Computed values

| compound | symmetry | system | theory | remark | result |
|---|---|---|---|---|---|
| alpha-aluminum oxide | R-3c, #167 | Co dopant on an Al site, spin state with total moment 1 μB for defect charge +1 and 0 μB for defect charge 0 | DD-r2SCAN | a lower electronic state was found; such barriers missed their lab check, and real ones can be far lower | classical capture barrier from the configuration-coordinate curves (hole capture at charge 0) 0.22 eV; Marcus capture barrier (hole capture at charge 0) 0.19 eV |
| aqueous oxidation of the Si-B bond of SiH2(OH)-BH3⁻ (a cluster model of boron-doped silicon) by H2SO5 | - | microsolvated by 3 additional waters, 1 M etchant with its components preassociated, oxidation via a stepwise route | ωB97M-V/C-PCM//B3LYP-D4 | this method missed its lab check; in ωB97M-V/SMD it lies below a neighboring minimum, so is no barrier from that side | Gibbs energy of the third transition state relative to the separated reactants (H transfer, 25 °C) -17.5 kJ/mol |
| Nb_2 on clean GaAs(110) | - | lowest-energy geometry found, no chemical reaction with the support | GGA-PBEsol | the same calculation in r2SCAN+rVV10 missed its lab check; rests on an intact structure that is metastable against reacting with the surface; the program warned about an electronic state | binding energy per atom against free atoms (positive if bound) 5.82 eV |
| the aqueous cleavage of the Ge-Ge bond of Ge(OH)2F-GeH3 (a cluster model of germanium) by HF | - | 3 further explicit waters, etchant at 1 mol/L, an alternative to the lowest path found, associative path | LC-ωPBE-D3(BJ)/SMD//B3LYP-D4 | this method missed its lab check; the vibrations don't confirm a saddle; ωB97M-V's barriers for Ge and SiGe are far above those from measured etch rates | Gibbs energy barrier at 25 °C (largest rise from the reactants or any minimum reached first) 190.8 kJ/mol |
| anatase titania | I41/amd, #141 | Co dopant on a Ti site, charge -2, spin 3/2, about C2 symmetry, nucleus: Co with 6 O at 2.02 to 2.13 Å, part of the defect and with the most spin | HSE | transition-metal guests' couplings missed their lab check; the orbital term is left out, and may be large | isotropic ⁵⁹Co hyperfine coupling a -167 MHz; axial ⁵⁹Co hyperfine coupling b (A∥ = a + 2b) 26.7 MHz |
| hydroxylated m-HfO2(-111) surface (OH coverage: 2.3 nm⁻² terminal, 2.3 nm⁻² bridging) | - | band of the skeletal bend at C bonded to Mo and O (mixed with the skeletal bend at Mo bonded to five C and O; skeletal bend at O bonded to C and Hf; the 4th highest in wavenumber of 4 such; one mode per cell) at the reacting site after the step Mo(CO)6 → Mo(CO)5* + CO, in-plane cell area of 1.3 nm² | GGA-PBEsol | not checked against measurements; the product may have lower forms | infrared intensity (per cell, field normal to the surface) 0.1 km/mol |
| wurtzite Al0.67Sc0.33N with Zn on 4.17% of the cation sites and O on 4.17% of the anion sites | - | stress-free, single Al30Sc16Zn2N46O2 special quasirandom structure, collective polarization reversal through the hexagonal-BN-like intermediate | r²SCAN | - | spontaneous polarization (half the charge switched along c) 106.3 μC/cm² |
| bare Ga2O3(010) in its β phase | - | ordered monolayer of the carboxylic acid C19H38O2 (R-COOH → RCOO* + H*, R = octadecyl, H* on a surface anion), molecular coverage 2.91 nm⁻², 2 per periodic cell | rev-vdW-DF2 | this kind of calculation missed its lab check; such tilts were far too large | mean tilt of the tails from the surface normal 59 degrees |
| MgZnSe2 | P-4m2 | Au on Mg's site, an ordered alloy | HSE | a lower state may be missing | zero phonon line (electron capture at charge 0) 1.84 eV; relaxation energy (electron capture at charge 0) 0.26 eV; mean phonon energy (electron capture at charge 0) 28 meV; lower bound on the Huang Rhys factor (electron capture at charge 0) 9.4; classical barrier to nonradiative capture (electron capture at charge 0) 2.40 eV; emission peak if radiative (electron capture at charge 0) 1.58 eV |
| single Fe atom adsorbed on monolayer 1T-PtSe2 | - | - | transition-state theory on r2SCAN+rVV10 | this method missed its lab check on barriers; may depend on the cell and k-mesh | rate per path of hopping in the easiest direction (25 °C) 120000 s⁻¹; rate per path of hopping in the easiest direction (100 °C) 3.7e+06 s⁻¹; rate per path of hopping in the easiest direction (250 °C) 1.9e+08 s⁻¹; rate per path of hopping in the easiest direction (400 °C) 1.7e+09 s⁻¹ |
| a Si vacancy near the interface of SiO2 on the polar faces of 4H-SiC (model 4) | - | 1.3 Å into the 4H-SiC from interface 2, the C face, (000-1), of 4H-SiC against SiO2, at a site bonded to 4 C | TASK | one site in one model; the defect moves or rebonds away from this site; includes a wider rearrangement of the stack; its rebonding leaves an atom further out short of a bond; the same calculation in HSE06 missed its lab check | effective correlation energy U (charge -1) 0.97 eV |
| SiO2 (amorphous, dried, strained and exposed Si sites, 1.4 free OH/nm²) | - | band of the symmetric Si-C stretch of CH3 bonded to Si (mixed with the motion of the slab's own bonds; symmetric Si-O stretch of O bonded to two Si; one mode per cell) at the reacting site after the step O-H* + SiMe3(NMe2) → O-SiMe3* + HNMe2, in-plane cell area of 1.5 nm² | rev-vdW-DF2 | not checked against measurements; one small patch, and a learned potential made the glass; the product may have lower forms; less sure, as it couples to atoms that were held | infrared intensity (per cell, field normal to the surface) 0.0 km/mol |
| a bilayer of GaSe-type Ga2SSe (S-Ga-Ga-Se from the bottom) on HfS2 in AbC CbbC stacking | - | sites lettered from the bottom, anions in capitals, strained to a common lattice | rev-vdW-DF2 | not checked against measurements | electrostatic potential step (vacuum above minus below) 373.1 mV |
| a-In-Hf-O (In:Hf = 5:1) containing an H_i defect | - | model 4 (155 atoms/cell), Fermi level at E_C, reservoir ½H2 | HSE06 (relaxed in HSE06) | a learned potential made the glass; not checked against measurements; includes a lasting rearrangement of the glass | formation energy at the most stable site (charge -1, as a hydroxyl beside two trapped electrons) -0.82 eV |
| amorphous In-Zn mixed oxide with a molar In-to-Zn ratio of 1:5 | - | Zn atom (bonded to 4 O at 1.91 to 2.08 Å), non-defective cell, melt-quench realization 5 | HSE06 on r2SCAN geometries | such values missed their lab check; a learned potential made the glass | quadrupole coupling C_Q of ⁶⁷Zn -17.0 MHz |
| hexagonal La2O3 | P-3m1 | N on O's site next to Si on La's site, charge +3, at a 4-fold site of O, C1 symmetry, local vibrational mode: the highest of 5, mainly a stretch of O-N | HSE06 at r2SCAN's lattice | its lab check passed, but had no case like this | harmonic wavenumber 1174 cm-1 |
| α-arsenic selenide | - | Ir dopant on an As site, 4e Wyckoff site, 3 Se neighbours, mean distance 2.43 Å | G₀W₀@r2SCAN + r2SCAN+rVV10 relaxation energies | a lower state may be missing; spin-orbit coupling matters here, and is left out; less sure for a partly filled d or f shell; a charge may not be stable; not converged with the cell's size; not checked against measurements | transition level above valence band (-2/-3) 1.91 eV |
| polar Pca2₁ ZrO2 containing Y on 12.5% of cation sites together with compensating O-site vacancies on 3.12% of O sites | - | epitaxially strained to the (001) plane of the polar phase at 0% biaxial strain, in its own lowest-energy orientation, single Zr28Y4O62 SQS | HSE06 on r2SCAN+rVV10 geometries | not checked against measurements | calculated band gap (counting any defect levels) 4.96 eV |
| Ni(PF3) adsorbate on delta-Ni2Si(100) indexed with b < a < c, Ni termination, precovered with PF3 at 1.9 nm⁻² | - | in-plane cell area 1.05 nm² | rev-vdW-DF2 | this method missed its lab check on clean surfaces | formation energy (against Ni(s), HF(g), PH3(g) and H2(g)) -2.97 eV; change in adsorption energy from the clean surface (positive if weaker) 0.02 eV |
| amorphous In-Zn mixed oxide with a molar In-to-Zn ratio of 1:2 | - | O atom (neighbours Zn at 1.98 Å (which has 4 O), In at 2.12 Å (5 O), In at 2.21 Å (4 O); 3.75 Å from the defect) at an O vacancy holding one H (charge -1; as H on metal; the missing O was bonded to 3 In and 1 Zn; nearest metals In at 2.2 Å, In at 2.2 Å, Zn at 2.3 Å, In at 2.3 Å and In at 3.1 Å) | LAK ΔSCF on r2SCAN geometries | not checked against measurements; a learned potential made the glass; it may ionize in a larger cell; metals trap two of the electrons, and in HSE06 such forms are almost never as stable as charge +1; without the cell's charged background, about 0.2 eV higher per unit of positive charge | core-level O 1s binding-energy shift (relative to its element's mean in the defect-free film) -1.05 eV |
| MgO | Fm-3m | Re on Mg's site, in its lowest form at each charge | r²SCAN | not checked against measurements | transition level above valence band (+1/0) 3.87 eV; pressure coefficient of the transition level's height above the valence band (+1/0) -2 meV/GPa; pressure coefficient of the transition level's depth below the conduction band (+1/0) 63 meV/GPa |
| dissociation of adsorbed HCHO into adsorbed HCO and adsorbed H on the Si-terminated (021) surface of ZrSi2 (c < a < b setting) | - | - | RPBE//rev-vdW-DF2 | not checked against measurements | reaction energy (each species adsorbed separately) 0.23 eV |
| the aqueous oxidation of the Si-Ge bond of SiH2(GeH3)-GeH3 (a cluster model of SiGe) by H2O2 | - | 2 further explicit waters, etchant at 1 mol/L, multistep oxidation | B3LYP-D4/C-PCM | this method missed its lab check; ωB97M-V's barriers for Ge and SiGe are far above those from measured etch rates | Gibbs energy rise at 25 °C (between the two points that set ωB97M-V's barrier) 123.6 kJ/mol |
| reaction Ti(N(CH3)2)3(Cp)* → Ti(N(CH3)2)3* + (Cp)* on Si-terminated C54-TiSi2(111) precovered with 13.2 H per nm² | - | in-plane cell area 1.82 nm² | RPBE//rev-vdW-DF2 | the surface itself rearranges; counts from the reactant's rearranged layer; the top may be too high, as its layer is in a higher form than the reactant's; the search may have missed a lower arrangement of the layer; may include a further rebuilding of the surface | energy of the transition state relative to the gas-phase reactant 2.52 eV |
| W at the Cu(111)/3C-SiC(111) coincidence interface with Si-terminated SiC | - | solute on an Cu site 0.8 Å from the interface, one per 0.72 nm², 13:9 cell match, 13.9° rotation, SiC strain -1.4% and -1.4% | r²SCAN | not checked against measurements; an idealized interface, with no sites tried inside the SiC | segregation energy from a substitutional site in bulk Cu (negative if bound) -0.82 eV |
| Sc/V co-substituted Pca2₁ HfO2 (Sc on 3.12% of cation sites, V on 3.12% of cation sites) | - | zero external stress, random alloy modelled by one Hf30ScVO64 SQS | HSE | not checked against measurements | calculated band gap (counting any defect levels) 3.36 eV |
| vacant O site near the interface of SiO2 on the (001) surface of Si0.5Ge0.5 strained to Si | - | 5.7 Å into the amorphous SiO2 from interface 1, total charge 0, reaction: Si-Si + HF → Si-F + H-Si | r2SCAN + harmonic transition-state theory | one path at one site in one model; the reactants have a lower arrangement; only H's modes are counted; no tunnelling; not checked against measurements | kinetic isotope effect on the forward rate, hydrogen over deuterium (at 125 °C) 4.0; kinetic isotope effect on the forward rate, hydrogen over deuterium (at 400 °C) 2.4 |
| amorphous phase of In-Ga-Zn-O with 3:2:1 cation stoichiometry | - | Ga atom (bonded to 5 O at 1.87 to 2.15 Å), non-defective cell, melt-quench realization 6 | HSE06 on r2SCAN geometries | such values missed their lab check; a learned potential made the glass | quadrupole coupling C_Q of ⁷¹Ga -12.4 MHz |
| the reactant complex of the gas-phase silylation YCl3 + SiHCl3 → Y(SiCl3)Cl2 + HCl | - | singlet | ωB97M-V//ωB97X-D3(BJ) | not checked against measurements | enthalpy at 298 K relative to the separated reactants -59.3 kJ/mol |
| polar Pca2₁ HfO2 containing Gd on 6.25% of cation sites together with compensating O-site vacancies on 1.56% of O sites | - | film orientation (001), biaxial strain -1%, one Hf30Gd2O63 SQS, switching path: uniform, via tetragonal | GGA-PBEsol | not checked against measurements; the tetragonal structure is distorted | switching barrier 67.5 meV per formula unit; energy of the reversed state relative to the start, with the dopants left in place 22.3 meV per formula unit; spontaneous polarization (half the charge switched along c) 52.0 μC/cm² |
| zero-bias MIM junction of FE Hf0.5Zr0.5O2(001) (Pca2_1) with Hf(0001) on both sides | - | 8 cation planes thick, ordered alloy, hcp Hf strained to fit the film, abrupt single-domain model, polarization counted from cubic fluorite, polarized from bottom to top, with one O moved from the film's outermost layer into the electrode at the bottom interface, one per 79 Å², neutral cell, planes counted from the interface that the polarization points away from | r2SCAN+rVV10 | not checked against measurements; the electrode is strained by up to 5.1% | mean cation Bader charge in cation plane 7 2.66 e; mean cation Bader charge in cation plane 8 2.07 e |
| I/TiN(100) with 8.4 I atoms nm⁻² adsorbed on the originally clean surface | - | removal of one surface atom as TiI4(g), surface area of 0.71 nm² per cell | r2SCAN+rVV10 | not checked against measurements; an upper bound | removal energy (at the easiest site found, with any ligands taken from the surface) 3.08 eV |